We ran transition-state theory on r2SCAN+rVV10 on a single Nb adatom at an A step (with a square microfacet) of Os(0001) (remark: this method missed its lab check on barriers) and found that its ledge-diffusion hop rate per path along the step bottom at 25 °C is 7.7e-07 s⁻¹, its ledge-diffusion hop rate per path along the step bottom at 100 °C is 0.0046 s⁻¹, its ledge-diffusion hop rate per path along the step bottom at 250 °C is 91 s⁻¹ and its ledge-diffusion hop rate per path along the step bottom at 400 °C is 22000 s⁻¹.
We ran transition-state theory on PBEsol with r2SCAN+rVV10's prefactor on one Ti adatom at the A step of Ir(111), the step with a square microfacet (remark: the same calculation in r2SCAN+rVV10 missed its lab check on barriers) and found that its ledge-diffusion hop rate per path along the step bottom at 25 °C is 2.5 s⁻¹, its ledge-diffusion hop rate per path along the step bottom at 100 °C is 720 s⁻¹, its ledge-diffusion hop rate per path along the step bottom at 250 °C is 470000 s⁻¹ and its ledge-diffusion hop rate per path along the step bottom at 400 °C is 1.7e+07 s⁻¹.
We ran transition-state theory on RPBE with PBEsol's prefactor on a single Zr adatom at a triangular-microfacet step edge (B step) on the (0001) face of Ru (remark: the same calculation in r2SCAN+rVV10 missed its lab check on barriers) and found that its ledge-diffusion hop rate per path along the step bottom at 25 °C is 1.1e+08 s⁻¹, its ledge-diffusion hop rate per path along the step bottom at 100 °C is 7.8e+08 s⁻¹, its ledge-diffusion hop rate per path along the step bottom at 250 °C is 7.3e+09 s⁻¹ and its ledge-diffusion hop rate per path along the step bottom at 400 °C is 2.5e+10 s⁻¹.
We ran transition-state theory on PBEsol with r2SCAN+rVV10's prefactor on a single Zn adatom at a B step (with a triangular microfacet) of Au(111) (remark: the same calculation in r2SCAN+rVV10 missed its lab check on barriers; only a scale, as the barrier is under 3 kT) and found that its ledge-diffusion hop rate per path along the step bottom at 400 °C is 1.4e+11 s⁻¹.